## free-standing HfO<sub>2</sub> slab (parent phase: polar orthorhombic Pca21, orientation: (111), cation layers: 5), polar axis [001], coverage of 4 H<sub>2</sub>O per 45 Å² on each face, with 1 H⁺ per 45 Å² shifted from the positive face to the negative face
r²SCAN+rVV10 results
remark: not checked against measurements
mean bond length of O bound to 3 cations (at the polarization's positive face): 2.12 Å
mean Bader charge of O bound to 3 cations (at the polarization's positive face): -1.31 e
mean bond length of O bound to 4 cations (at the polarization's positive face): 2.16 Å
mean Bader charge of O bound to 4 cations (at the polarization's positive face): -1.33 e
mean bond length of OH bound to 1 cation (at the polarization's positive face): 2.10 Å
mean Bader charge of OH bound to 1 cation (at the polarization's positive face): -0.68 e

## free-standing θ-Al<sub>2</sub>O<sub>3</sub>(100) slab (C2/m) with 4 cation layers, indexing cell: 11.8 × 2.9 × 5.6 Å, adsorbates: none
r²SCAN+rVV10 results
remark: not checked against measurements
mean bond length of O bound to 3 cations (at the surface): 1.87 Å
mean Bader charge of O bound to 3 cations (at the surface): -1.66 e

## m-ZrO<sub>2</sub> (111) slab in vacuum (P21/c, 2 cation layers), in-plane lattice constants optimized, areas taken before relaxation, unpassivated
r²SCAN+rVV10 results
remark: not checked against measurements; the film left that phase as it relaxed, and what it became depends on the search
mean bond length of O bound to 3 cations (at the surface): 2.16 Å
mean Bader charge of O bound to 3 cations (at the surface): -1.34 e
mean bond length of O bound to 4 cations (at the surface): 2.16 Å
mean Bader charge of O bound to 4 cations (at the surface): -1.34 e

## free-standing Hf<sub>0.5</sub>Zr<sub>0.5</sub>O<sub>2</sub> slab (parent phase: polar orthorhombic Pca21, orientation: (001), cation layers: 6), polar axis along c, alternating Hf and Zr planes, 3 H<sub>2</sub>O adsorbed on each surface and 1 H⁺ transferred from the positive to the negative surface per 26 Å² cell
r²SCAN+rVV10 results
remark: not checked against measurements
mean bond length of O bound to 3 cations (at the polarization's negative face): 2.11 Å
mean Bader charge of O bound to 3 cations (at the polarization's negative face): -1.33 e
mean bond length of OH bound to 1 cation (at the polarization's negative face): 2.17 Å
mean Bader charge of OH bound to 1 cation (at the polarization's negative face): -0.68 e
mean bond length of OH bound to 2 cations (at the polarization's negative face): 2.17 Å
mean Bader charge of OH bound to 2 cations (at the polarization's negative face): -0.68 e

## freestanding anatase (I41/amd) TiO<sub>2</sub> (001) slab with 6 cation layers, 2×2 surface supercell (57 Å²), each surface carrying 3 substitutional NH on O sites
r²SCAN+rVV10 results
remark: not checked against measurements
mean bond length of O bound to 3 cations (at the surface): 1.95 Å
mean Bader charge of O bound to 3 cations (at the surface): -1.21 e